Calculations on [CoBr₂(H₂O)₄]⁰(aq) (quartet state, octahedral geometry) with B3LYP-D4/C-PCM with no outer waters yield a largest harmonic wavenumber of 3819 cm^-1.
Calculations on [TeO₂(HO₂)₂(OH)₂]²⁻ in aqueous solution (octahedral, singlet, ligand bound by 2 O, protonated at O ×2; ligand, in any protonation state: peroxide) with B3LYP-D4/C-PCM with no outer waters yield a largest harmonic wavenumber of 3749 cm^-1.
Calculations on aqueous [Ga(C4H13N3)(H2O)3]³⁺ (octahedral, singlet, ligand bound by 3 amine N; ligand, in any protonation state: diethylenetriamine) with B3LYP-D4/C-PCM with no outer waters yield a largest harmonic wavenumber of 3794 cm^-1.
With B3LYP-D4/C-PCM with no outer waters, we obtain for aqueous [Ba(C6H5O7)(H2O)5]⁻ (distorted dodecahedral, singlet, ligand bound by 1 alcohol OH and 2 carboxyl O, protonated at coordinated alcohol O; ligand, in any protonation state: citrate) a largest harmonic wavenumber of 3851 cm^-1.
With B3LYP-D4/C-PCM with no outer waters, we obtain for [Cu(NO₃)(OH)(H₂O)₄]⁰(aq) (octahedral, doublet, ligand bound by 1 O; ligand, in any protonation state: nitrate) a largest harmonic wavenumber of 3843 cm^-1.
Calculations on [Y(C₆H₅O₂)(H₂O)₆]²⁺(aq) (dodecahedral, singlet, ligand bound by 1 phenolic O and 1 phenolic OH, protonated at coordinated phenolic O; ligand, in any protonation state: catecholate) with B3LYP-D4/C-PCM with no outer waters yield a largest harmonic wavenumber of 3841 cm^-1.
With B3LYP-D4/C-PCM with no outer waters, we obtain for [Ce(H₂P₂O₇)(H₂O)₇]⁺ in aqueous solution (capped square antiprismatic, doublet, ligand bound by 2 phosphoryl O, protonated at phosphoryl O ×2; ligand, in any protonation state: pyrophosphate) a largest harmonic wavenumber of 3842 cm^-1.
Calculations on [Ta(HPO₄)(H₂PO₄)(OH)₃]⁻ dissolved in water (distorted octahedral, singlet, ligand bound by 3 phosphoryl O, protonated at phosphoryl O ×3; ligand, in any protonation state: phosphate) with B3LYP-D4/C-PCM with no outer waters yield a largest harmonic wavenumber of 3878 cm^-1.
Calculations on [Ti(HPO₄)₂(OH)₂(H₂O)]²⁻ in aqueous solution (distorted octahedral, singlet, ligand bound by 3 phosphoryl O, protonated at phosphoryl O ×2; ligand, in any protonation state: phosphate) with B3LYP-D4/C-PCM with no outer waters yield a largest harmonic wavenumber of 3812 cm^-1.
Calculations on [Y(C₄H₅O₆)(H₂O)₆]²⁺(aq) (dodecahedral, singlet, ligand bound by 1 alcohol OH and 1 carboxyl O, protonated at alcohol O, carboxyl O and coordinated alcohol O; ligand, in any protonation state: L-tartrate) with B3LYP-D4/C-PCM with no outer waters yield a largest harmonic wavenumber of 3837 cm^-1.